First-principles data

HSE06 predicts that a film with its surfaces parallel to the (110) planes of Cs2NaTiBr6 (ca. 8 Å thick, outermost bromine exchanged for iodine) has a largest spin moment on one atom of 0.907 μB.
LDA gives Na2MoCl2F4 in No. 12 a largest spin moment on one atom of 1.569 μB.
HSEsol predicts that Mn2CoO6 in No. 12 (remark: not the ground state) has a largest spin moment on one atom of 2.806 μB.
r2SCAN predicts that iron incorporated on the silicon sublattice in silicon(IV) oxide (SiO2) in No. 122 (with 25% iron) (remark: doubtful: the cells may differ in a second way, such as a distortion that only some of them made, so their differences needn't come from the stated change) has a largest spin moment on one atom of 3.245 μB.
PBEsol predicts that the (010) surface of TiVO4 in Imm2 (7.5 Å film) has a largest spin moment on one atom of 0.822 μB.
r2SCAN predicts that H2Cu3O2F4 in No. 14 (remark: not the ground state) has a largest spin moment on one atom of 0.759 μB.
SOGGA gives Ba2UMnS5O in No. 107 a largest spin moment on one atom of 3.936 μB.
TPSS gives a neutral P vacancy (site 2 of 3) in GaAl5P6 in P-4m2 (48-atom cell) a largest spin moment on one atom of 0.050 μB.
LDA predicts that HgCoC4N4Se4 in No. 82 has a largest spin moment on one atom of 2.469 μB.
optB86b-vdW predicts that the (010) surface plane of MoBiO4 in No. 30 (slab thickness = 8.1 Å) has a largest spin moment on one atom of 2.172 μB.
AM05+U gives Mg4ZnNi3O8 in P-6m2 a largest spin moment on one atom of 1.762 μB.
PBEsol predicts that tungsten incorporated on the lanthanum sublattice in rhombohedral lanthanum aluminium oxide (substituted fraction x = 1/8) (remark: doubtful) has a largest spin moment on one atom of 1.586 μB.
LDA+U predicts that NbVO4 in Pmc21 has a largest spin moment on one atom of 1.851 μB.
PBEsol predicts that K2NaCrH6 in No. 225 has a largest spin moment on one atom of 2.690 μB.
r2SCAN+rVV10 gives a 2D sheet of AuCoF6 in No. 2 (thickness 1 layer) a largest spin moment on one atom of 3.008 μB.
r2SCAN predicts that CsVS3 in P-1 has a largest spin moment on one atom of 0.985 μB.